compound; system; functional; Voronoi spin population of the atom [electrons]; spin-up minus spin-down s occupation in the atom's PAW sphere [electrons]; l = 1 component of the spin population in the atom's PAW sphere [electrons]
Si; As interstitial defect (As_i), charge 0, spin 1/2, about Cs symmetry, nucleus: Si with 4 Si at 2.36 Å, 5.29 Å from the atom with the most spin, mean of 2 alike; HSE06; 0.009; 0.002; 0.003